Computed values

Q: What does PBEsol + Boltzmann transport with a constant relaxation time give for NbRuP in #62 (r²SCAN geometry, b < a < c setting) (remark: the same calculation in r2SCAN missed its lab check on Hall coefficients for a constant mean free path; so anisotropic that a polycrystal's value can lie far from the mean)?
A: The low-field Hall coefficient R0 for H ∥ a at T = 295 K is -0.344 ×10⁻¹⁰ m³/C, the low-field Hall coefficient R0 for H ∥ b at T = 295 K is -11.3 ×10⁻¹⁰ m³/C, the weak-field ordinary Hall constant at 295 K for a c-axis field (positive if hole-like) is -12.8 ×10⁻¹⁰ m³/C and the direction-averaged ordinary low-field Hall coefficient RH at 295 K (negative for electrons) is -8.12 ×10⁻¹⁰ m³/C.

Task: estimate the HSE06 + Boltzmann transport with a constant relaxation time result for Sc2Ir in Fd-3m (r2SCAN structure) (remark: the same calculation in r2SCAN missed its lab check on Hall coefficients for a constant mean free path).
Answer: ordinary low-field Hall coefficient RH at 295 K (negative for electrons) -15.2 ×10⁻¹⁰ m³/C